Computed values

## AcSbOSe2 in P4/nmm, 2D sheet, number of layers: 1
DFT (LDA) results
ionization potential: 5.17 eV

## FeSb2 in Pnnm, (010) surface, 12.9 Å film
DFT-PBEsol results
remark: doubtful
density of states within about 0.2 eV of the Fermi level: 0.755 states/eV per atom
spin polarisation near the Fermi level: -15.38 %
largest spin moment on one atom: 1.714 μB

## Hf2TaNbGe2 in Immm
SevenNet-l3i5 (machine-learned potential) results
shear modulus (Hill average): 47.16 GPa
Young's modulus (Hill average): 128.0 GPa
Poisson's ratio (Hill average): 0.357
longitudinal speed of sound in a polycrystal: 4.246 km/s
transverse speed of sound in a polycrystal: 2.004 km/s
elastic Debye temperature: 254.8 K

## Hf2S3 in C2/m, (010) surface, 10.6 Å film
DFT-PBEsol results
work function: 4.05 eV

## IrRh3P8 in P1
GW (G0W0@r2SCAN) results
median energy of the optical transitions: 4.282 eV

## Mg6Pd2Cu in P-3m1, (11-20) face, 6.9 Å thick
DFT-HSE06 results
remark: doubtful: it includes the strain energy of another functional's geometry
surface energy: 0.90 J/m²

## V2NiCu in P4/mmm
DFT-r2SCAN results
energy of formation: -0.04 eV per atom

## Hf4CuZn3 in P4/mmm
rev-vdW-DF2 results
density of states within about 0.4 eV of the Fermi level: 0.733 states/eV per atom

## sanmartinite (zinc tungstate), As dopant on an O site (2-fold site), 1 out of 16
DFT-HSE06 results
remark: doubtful: it relaxed to a cell whose proportions differ from the given one's by over 8%
substitution energy: 5.54 eV

## PtNiCuRu in Imm2
DFT-HSE06 results
highest zone-centre vibration of the computed cell: 250.9 cm⁻¹

## BaMn2Sn2 in I4/mmm, neutral missing Ba atom, relative to the pure elements, supercell of 25 atoms
DFT-HSE06 results
remark: doubtful: it includes the strain energy of another functional's geometry
defect formation energy: 3.34 eV

## CoCu in R-3m
EAM (force field) results
bulk modulus: 147 GPa